DFT results

According to r2SCAN+rVV10, the reaction PHC(CH3)3* → PC(CH3)3* + H* (decomposition of an adsorbed fragment; the group's H moves to a surface Si atom that is three or more bonds from its site, and its P atom bonds to a surface Si atom that is two bonds from its site) at the two atoms of one dimer (Si-PHC(CH3)3 and Si-H) on Si(001) 2×1 surface without co-adsorbates (surface cell area 2.36 nm²) (remark: this method missed its lab check on barriers) has an activation energy of 0.93 eV and a reverse activation barrier E_a(rev) of 1.30 eV.

According to r²SCAN, an O atom (neighbours In at 2.07 Å (which has 6 O), In at 2.08 Å (5 O), In at 2.19 Å (3 O); 3.32 Å from the defect) at an O vacancy holding one H (charge -1; as H on metal; the missing O was bonded to 3 In; nearest metals In at 1.4 Å, In at 2.1 Å, In at 2.3 Å, Zn at 2.9 Å and Zn at 3.3 Å) in In-Ga-Zn oxide (amorphous, 4:2:3 metal atomic ratio) (remark: not checked against measurements; a learned potential made the glass; it may ionize in a larger cell; metals trap two of the electrons, and in HSE06 such forms are almost never as stable as charge +1; without the cell's charged background, about 0.2 eV higher per unit of positive charge; with the core hole its sign may differ) has an O 1s binding energy shift without final-state effects, relative to the O average in the defect-free film of -0.53 eV and an O 1s BE shift (initial state only, same atom, defective minus pristine) of -0.34 eV.

At the PBEsol on rescaled r2SCAN geometries level, a free-standing 0.54 nm thick (010) film of PtSi (space group Pnma) (3 atomic layers, 300 K, current along [100]) (remark: not checked against measurements) shows a ballistic conductance per unit width of 3.65 G₀/nm, a G_ballistic/A of 0.525 ×10¹⁵ S/m², a bulk-normalized ballistic conductance per area of 1.17 and a conductivity normalised by its bulk value at the same constant τ of 0.762.

At the r²SCAN level, substitutional lithium on the indium site in bixbyite indium oxide (space group Ia-3) (24d site, 6-fold O coordination, mean distance 2.19 Å) (remark: this charge state isn't settled) shows a Bader charge on Li for defect charge state q = +2 of 0.90 e and a Bader charge on Li for defect charge state q = +1 of 0.91 e.